compound, symmetry, functional, remark, result
Fe5AlSi4, P4/mmm, DFT (r2SCAN), "metallic, and in good metals electrons carry most of the heat", B/G ratio 1.65; longitudinal sound velocity 8.34 km s⁻¹; shear wave velocity 4.83 km s⁻¹; mean acoustic wave velocity 5.37 km s⁻¹; Θ_D 733 K; minimum lattice thermal conductivity 2.1 W m⁻¹ K⁻¹
Cs2AuICl6, #139, hybrid DFT (HSE06), -, computed E_g 0.74 eV
Na2ZrGe2O7, #2, DFT (r2SCAN), -, second-order elastic constant C45 5.5 GPa; second-order elastic constant C46 17.7 GPa; second-order elastic constant C56 -10.0 GPa
C7H5Cl3O, #14, r2SCAN+rVV10 shifted to the HSE06 gap, -, refractive index n_b at 589 nm 1.65; n(589 nm) at 22° from the a axis 1.87; refractive index at 52° from [001] at a wavelength of 589 nm 1.96
BaWN3, C2/m, hybrid DFT (HSE06), -, computed min. direct gap 2.10 eV; computed band gap including spin-orbit coupling 2.02 eV; computed minimum direct band gap with spin-orbit coupling 2.07 eV
Mn5Co3, #65, DFT (r2SCAN), -, ⟨V_Bader⟩(Mn) 11.7 Å³; ⟨V_Bader⟩(Co) 13.1 Å³
Y6Se5S, #12, DFT (r2SCAN), -, C_abs/V of a small sphere in water (400–700 nm) 45 μm²/μm³; C_abs/V of a small sphere in water (700–1350 nm) 5.7 μm²/μm³
C5H6N2NiO6, #2, r2SCAN+U+rVV10, -, electron effective mass m_n* (density of states) 4.1 mₑ; CB effective density of states at 300 K 2.1e+20 per cm³; E(next same-spin CB) − E(lowest CB) 0.30 eV; absolute energy difference between the majority- and minority-spin conduction band edges 0.03 eV; effective mass (holes) 1.9 mₑ; density-of-states mass m_d* for holes 4.3 mₑ